compound & case & theory & deformation energy of the surface [eV] & deformation energy of the adsorbate [eV] & interaction energy of adsorbate and substrate frozen in their adsorbed geometries [eV] & E$_{ads}$,nl (nonlocal dispersion part of the adsorption energy) [eV] \\
\hline
Co(CO)3(NO) adsorbed on α-cristobalite SiO2(101) with 4.9 single silanols per nm² & coverage 0.61 per nm², intact & r2SCAN+rVV10 & 0.03 & 0.01 & -0.57 & -0.32 \\